When AlSe (aluminium monoselenide) (space group P63/mmc) is calculated with r²SCAN+rVV10, the average volume per atom is 25.0 Å³ per atom.
We ran r²SCANh on WMo2O6 (space group P42/mnm) and found that its maximum local magnetic moment is 1.35 μ_B and its μ_0M_s is 0.00 T.